CoSi2 (Fm-3m), cleavage on the (100) plane, fluorite-type structure, cut between atomic planes 1.33 Å apart, with Co outermost on one side and Si on the other by PBEsol on rescaled r²SCAN geometries (remark: not checked against measurements; may be of another magnetic state) → relaxed work of separation (both faces together, in the 1×1 cell) 5.23 J/m², rigid work of separation (both faces together, unrelaxed) 5.31 J/m², peak traction (in rigid separation, estimated at r2SCAN's peak opening) 31.1 GPa
Co (P63/mmc), (0001) cleavage through a layer of substitutional Sc on Co sites, 4.78 Sc per nm² or 1 per 4 primitive cells of the plane, neutral cell, cut between atomic planes 1.98 Å apart by PBEsol (remark: not checked against measurements) → relaxed work of separation (both faces together) 4.01 J/m²